First-principles data

compound & space group & case & method & remark & result \\
\hline
Sr$_{1.5}$Ba$_{0.5}$SiO$_{4}$ & Pnma & statistically disordered mixed crystal & r2SCAN & The cell didn't keep the structure that is given, since the atoms of one kind of site moved 0.33 Å together, so its values are those of a distorted form & cell volume per atom 14.5 Å³ per atom \\
Nb2CSe2 & R-3m & - & r2SCAN+rVV10 & - & nearest-neighbour bond length d(Nb–C) 2.24 Å; nearest-neighbour bond length d(Nb–Se) 2.62 Å \\